Calculated properties

Formula  Symmetry  Method  Remark  Calculated min. direct gap [eV]
AgHoSe2  R3m, no. 160  HSE06 hybrid DFT  4f levels left out  2.62